DFT results

Task: estimate the HSE result for the ordered SnS0.2Se0.8 (1 0 0) surface [C2/m, No. 12] (6.0 Å thick film).
Answer: electron affinity 4.0 eV

Task: estimate the LDA+U+SOC result for a two-dimensional crystal of Mn2NiO8 [P-3, No. 147] (1 layer thick).
Answer: electron affinity 7.1 eV